Calculated properties

Compound	Space group	System	Method	Remark	Result
(10-11)-oriented rhombohedral Fe2Ir3 surface	R-3m	4.6 Å slab	PBEsol+DMFT	-	largest long-lived d-shell local moment in the paramagnetic state 2.615 μB; largest instantaneous d-electron local moment 2.836 μB
orthorhombic Zr3NiO	Cmcm	-	PBEsol+DMFT	-	largest long-lived d-shell local moment in the paramagnetic state 0.035 μB; largest instantaneous d-electron local moment 1.059 μB; effective mass enhancement 1.058
orthorhombic germanium monosulfide	-	Nb-on-Ge substitution (NbGe), 1 in every 16 substituted	PBEsol+DMFT	-	largest long-lived d-shell local moment in the paramagnetic state 2.485 μB; largest instantaneous d-electron local moment 2.767 μB
Hf3Zr3NiSb2	P31m	neutral Sb vacancy, 27-atom cell	PBEsol+DMFT	-	largest long-lived d-shell local moment in the paramagnetic state 0.048 μB; largest instantaneous d-electron local moment 1.075 μB
(10-10)-oriented trigonal Mn2Rh3Sb surface	P-3m1	7.5 Å slab	PBEsol+DMFT	-	largest long-lived d-shell local moment in the paramagnetic state 4.150 μB; largest instantaneous d-electron local moment 4.221 μB
tetragonal Sc3TaCo4	P4/mmm	-	PBEsol+DMFT	-	largest long-lived d-shell local moment in the paramagnetic state 0.438 μB; largest instantaneous d-electron local moment 1.490 μB
cubic ScNi4Cd	F-43m	-	PBEsol+DMFT	-	largest long-lived d-shell local moment in the paramagnetic state 0.103 μB; largest instantaneous d-electron local moment 0.990 μB
Heusler MnCo2Si	Fm-3m	Ru-on-Co substitution (RuCo), 1 in every 16 substituted	PBEsol+DMFT	-	largest long-lived d-shell local moment in the paramagnetic state 3.330 μB; largest instantaneous d-electron local moment 3.526 μB
monoclinic Hf2ZrVSe8	P2/m	Nb-on-Hf substitution (Nb_Hf) (site 1 of 2), 1 in every 4 substituted	PBEsol+DMFT	-	largest long-lived d-shell local moment in the paramagnetic state 1.560 μB; largest instantaneous d-electron local moment 2.238 μB
orthorhombic OsSi2 (osmium disilicide)	Cmce	Mn-on-Os substitution (MnOs) (site 2 of 2), 1 in every 8 substituted	PBEsol+DMFT	-	largest long-lived d-shell local moment in the paramagnetic state 1.227 μB; largest instantaneous d-electron local moment 2.046 μB
trigonal KCrS2 (potassium chromium disulfide)	P-3m1	(11-20) slab, 5.4 Å slab	PBEsol+DMFT	-	largest long-lived d-shell local moment in the paramagnetic state 3.113 μB; largest instantaneous d-electron local moment 3.328 μB
LiCaCoH6	-	(110) film, about 9 Å thick, with Cl for the outermost H	PBEsol+DMFT	-	largest long-lived d-shell local moment in the paramagnetic state 0.478 μB; largest instantaneous d-electron local moment 1.272 μB; effective mass enhancement 2.092
tetragonal PrFe2Si2	I4/mmm	-	PBEsol+DMFT	-	largest long-lived d-shell local moment in the paramagnetic state 0.300 μB; largest instantaneous d-electron local moment 1.713 μB; effective mass enhancement 1.358
Zr2PdBi3	P-4m2	-	PBEsol+DMFT	-	largest long-lived d-shell local moment in the paramagnetic state 0.019 μB; largest instantaneous d-electron local moment 0.731 μB; effective mass enhancement 1.006
Cu2CoSnSe4	I-42m	-	PBEsol+DMFT	-	largest long-lived d-shell local moment in the paramagnetic state 2.828 μB; largest instantaneous d-electron local moment 2.876 μB
HfSnPt2Se8	P2/m	Rh substituting for Pt (site 2 of 2), 1 in 4	PBEsol+DMFT	-	largest long-lived d-shell local moment in the paramagnetic state 0.048 μB; largest instantaneous d-electron local moment 1.132 μB
Ta5VCN5	P3m1	Sn substituting for V, 1 in 4	PBEsol+DMFT	-	largest long-lived d-shell local moment in the paramagnetic state 0.317 μB; largest instantaneous d-electron local moment 1.743 μB
tetragonal MnGaGe	P4/nmm	Co-on-Ge substitution (CoGe), 1 in every 8 substituted	PBEsol+DMFT	-	largest long-lived d-shell local moment in the paramagnetic state 2.088 μB; largest instantaneous d-electron local moment 2.678 μB
(110)-oriented CsCl-type zirconium cobalt surface	-	6.7 Å slab	PBEsol+DMFT	not the ground state	largest long-lived d-shell local moment in the paramagnetic state 0.370 μB; largest instantaneous d-electron local moment 1.515 μB; effective mass enhancement 1.386
rhombohedral VCoSi	R-3m	-	PBEsol+DMFT	-	largest long-lived d-shell local moment in the paramagnetic state 0.288 μB; largest instantaneous d-electron local moment 1.942 μB
melilite-type Ba2FeGe2O7	-	-	PBEsol+DMFT	-	largest long-lived d-shell local moment in the paramagnetic state 3.848 μB; largest instantaneous d-electron local moment 3.868 μB
rhombohedral Y2VRh3	R-3m	-	PBEsol+DMFT	-	largest long-lived d-shell local moment in the paramagnetic state 0.401 μB; largest instantaneous d-electron local moment 1.941 μB; effective mass enhancement 1.254
(100)-oriented tetragonal LaFeIrSi2 surface	I-4m2	6.1 Å slab	PBEsol+DMFT	-	largest long-lived d-shell local moment in the paramagnetic state 1.930 μB; largest instantaneous d-electron local moment 2.326 μB; effective mass enhancement 3.806
tetragonal La2Ni3AlGe4	P-4m2	Ga-on-Ge substitution (GaGe) (site 1 of 3), 25% Ga doping	PBEsol+DMFT	-	largest long-lived d-shell local moment in the paramagnetic state 0.053 μB; largest instantaneous d-electron local moment 0.998 μB
tetragonal Sc2Rh4ZnCd	P4/mmm	-	PBEsol+DMFT	-	largest long-lived d-shell local moment in the paramagnetic state 0.037 μB; largest instantaneous d-electron local moment 1.114 μB; effective mass enhancement 1.093
D022 VPd3	I4/mmm	-	PBEsol+DMFT	-	largest long-lived d-shell local moment in the paramagnetic state 1.074 μB; largest instantaneous d-electron local moment 2.208 μB
cubic NbVF6	Fm-3m	-	PBEsol+DMFT	not the ground state	largest long-lived d-shell local moment in the paramagnetic state 2.954 μB; largest instantaneous d-electron local moment 3.001 μB
(11-20)-oriented rhombohedral CoPtNi5 surface	R3m	3.8 Å slab	PBEsol+DMFT	-	largest long-lived d-shell local moment in the paramagnetic state 1.619 μB; largest instantaneous d-electron local moment 1.888 μB; effective mass enhancement 3.649
CrPdP	-	thin (10-10)-oriented layer, slab thickness of about 11 Å	PBEsol+DMFT	-	largest long-lived d-shell local moment in the paramagnetic state 3.995 μB; largest instantaneous d-electron local moment 4.135 μB
tetragonal MnNi5Sb	P4/mmm	Re-on-Mn substitution (ReMn), 1 in every 4 substituted	PBEsol+DMFT	-	largest long-lived d-shell local moment in the paramagnetic state 3.553 μB; largest instantaneous d-electron local moment 3.703 μB
(110)-oriented tetragonal VMoFe2 surface	P4/mmm	3.9 Å slab	PBEsol+DMFT	-	largest long-lived d-shell local moment in the paramagnetic state 0.491 μB; largest instantaneous d-electron local moment 1.917 μB; effective mass enhancement 1.547
tetragonal Ti4MoCu3	P4/mmm	-	PBEsol+DMFT	-	largest long-lived d-shell local moment in the paramagnetic state 0.600 μB; largest instantaneous d-electron local moment 1.746 μB